Calculated properties

PBE run on HfSnO4 (100) surface (space group C2/m), 15.8 Å film finished: VBM depth below vacuum = 5.97 eV
PBEsol run on zinc-blende GaAs (space group F-43m), (110) surface, 12.2 Å film finished: VBM depth below vacuum = 4.87 eV [experimental value: ionisation energy 5.47 eV (single crystal, (110) face, cleaved surface, photoelectric yield spectra)]
r²SCAN run on MgSiO3 (space group C2/m), (001) surface, 11.1 Å film finished: VBM depth below vacuum = 6.32 eV
LDA run on CrOBr, 2D sheet finished: VBM depth below vacuum = 4.95 eV
r2SCAN+rVV10 run on rhombohedral SbI3, 2D sheet, 3 layers finished: VBM depth below vacuum = 6.17 eV
r2SCAN+rVV10 run on HfSSe (space group P3m1), 2D sheet, 3 layers finished: VBM depth below vacuum = 6.03 eV
vdW-DF-cx run on Sn2GeSe6 (space group C2/m), 2D sheet, 3 layers finished: VBM depth below vacuum = 5.86 eV
r²SCAN run on MgCd2S3 (100) surface (space group Pmn21), 6.1 Å film finished: VBM depth below vacuum = 6.26 eV